{"compound": "pyrite-type CoTe2", "system": "(110) face, slab thickness = 8.9 Å", "method": "DFT (PBE)", "electronic density of states near the Fermi level (within about 0.2 eV) [states/eV per atom]": 0.702}
{"compound": "MnP", "system": "(001) film, about 9 Å thick", "method": "DFT (PBEsol)", "remark": "doubtful: a missing or small moment may come from starting with too little spin, or none", "electronic density of states near the Fermi level (within about 0.2 eV) [states/eV per atom]": 1.291}
{"compound": "BaPtSi3", "space_group": "I4mm, No. 107", "method": "DFT-LDA", "electronic density of states near the Fermi level (within about 0.2 eV) [states/eV per atom]": 0.345}
{"compound": "NiSi", "space_group": "Pmmn", "system": "(100) surface, 10.4 Å film", "method": "DFT (PBE)", "electronic density of states near the Fermi level (within about 0.2 eV) [states/eV per atom]": 0.382}